We ran r2SCAN+rVV10 on an unsupported (1̄11) nanosheet comprising 6 cationic layers of m-Hf₀.₅Zr₀.₅O₂ (P21/c) (Hf and Zr in alternate planes, bare, doped with 1 N for O and 1 F for O per 44 Å² cell, dopants in the middle layers) (remark: not checked against measurements; the k-mesh can miss a band edge) and found that its IE (higher-E_vac face) is 6.88 eV, its depth of the valence band maximum below the lower of the two surface vacuum levels is 6.75 eV, its electron affinity (EA) at the higher-vacuum-level face is 2.96 eV, its electron affinity relative to the lower of the film's two vacuum levels is 2.83 eV and its calculated band-gap energy (counting any surface states) is 3.9 eV.
We ran r2SCAN with HSE06 band edges on an interstitial W atom in zeta-Nb₂O₅ (in the growth that favours it most, with chemical potentials relative to the elements of -0.05 eV for W) (remark: a lower state may be missing; not checked against measurements) and found that its defect formation energy at the valence band maximum (q = +3) is -8.56 eV, its defect formation energy at the valence band maximum (q = +2) is -5.63 eV, its defect formation energy at the valence band maximum (q = +1) is -2.23 eV and its defect formation energy at the valence band maximum (q = 0) is 1.13 eV.
When Si_P at the Ga-core Lomer edge dislocation in GaP (F4̄3m) (Burgers vector 1/2⟨110⟩, line along ⟨110⟩, glide plane (001), core structure: 5/7 ring, one defect per 15.4 Å of line) is calculated with DFT-r2SCAN (remark: not checked against measurements; the crystal between the cell's cores is strongly sheared), the (0/-1) transition level above the bulk valence band maximum for the defect in bulk material is 0.08 eV.
When the reaction Co(CH2CHCH2)(CO)3* → Co(CH2CHCH)(CO)3* + H* on Co/Si-terminated CoSi(100) precovered with 15.4 H per nm² (1.56 nm² cell) is calculated with rev-vdW-DF2, the C-H bond length in the transition state (breaking bond) is 1.47 Å, the magnitude of the imaginary frequency at the transition state in the rigid-slab approximation is 527 cm^-1, the transition-state net Bader charge of the adsorbate is -0.63 e and the ZPVE correction to the forward barrier height is -0.12 eV.